PBEsol (partly with r2SCAN force constants) + T-matrix predicts that substitutional Ge on the B site in cubic BP (q = +1) (remark: not checked against measurements; from a small supercell, whose images affect the defect strongly) has a lowest-lying phonon scattering resonance frequency, phase-shift derived, sharp or broad of 4.8 THz.